According to G0W0@PBEsol on r²SCAN+rVV10 geometries, TiO2 in the rutile structure (epitaxial (101) film, -3% in-plane biaxial strain, P21/c symmetry) (remark: not checked against measurements) has a theoretical band gap of 3.52 eV.